DFT results

| Crystal | System | Functional | Remark | O 1s core-level binding energy shift relative to the O average in the defect-free film [eV] |
|---|---|---|---|---|
| low-density amorphous InGaZnO4 (5.24 g/cm³) | O atom (neighbours Ga at 1.84 Å (which has 4 O), Ga at 1.85 Å (4 O), In at 2.16 Å (5 O); 2.94 Å from the defect) at an O vacancy (charge 0; the missing O was bonded to 2 Ga and 1 Zn; nearest metals Zn at 1.4 Å, Ga at 1.7 Å, Ga at 2.8 Å, Ga at 3.6 Å and In at 3.7 Å) | LAK ΔSCF on r2SCAN geometries | not checked against measurements; a learned potential made the glass | 0.68 |